DFT results

crystal, space group, case, theory, result
Mo1 Se4 V1, #51, -, rVV10, density of states within about 0.4 eV of the Fermi level 0.567 states/eV per atom; spin polarisation near the Fermi level -12.38 %; largest spin moment on one atom 0.511 μB
Cu5 Sc1, #216, "point defect Mg_Sc, dopant: Mg, 25%", LDA (VWN), density of states within about 0.4 eV of the Fermi level 0.492 states/eV per atom
A15 Nb3Ga, -, -, rSCAN, density of states within about 0.4 eV of the Fermi level 1.205 states/eV per atom
Ge3 Ir4 Sc1 Sr2, #115, "point defect Sb_Ge (4-fold site), sublattice concentration 1/12", SOGGA, density of states within about 0.4 eV of the Fermi level 0.370 states/eV per atom
Pd2 Sc2 Sn1, #127, "point defect Ga_Sn, sublattice concentration 1/6", HSE06, density of states within about 0.4 eV of the Fermi level 0.444 states/eV per atom
Bi1 Mo6 Se8, #148, "point defect v_Se (q = 0) (3-fold site), supercell of 30 atoms", HSE12, density of states within about 0.4 eV of the Fermi level 0.187 states/eV per atom
Ga1 Ni1 Ru2 Sc4, #166, "point defect Y_Sc (next to 3 Ga, 1 Ni, 4 Ru and 6 Sc), sublattice concentration 1/16", PBEsol, density of states within about 0.4 eV of the Fermi level 0.546 states/eV per atom
Ba2 Pt1 Si1, #160, "point defect v_Si (q = 0), supercell of 28 atoms", HSE06, density of states within about 0.4 eV of the Fermi level 0.637 states/eV per atom